Computed values

With DFT-HSE06, we obtain for In2AlGaNAs3 (space group No. 8) an energy of formation of -0.3 eV per atom.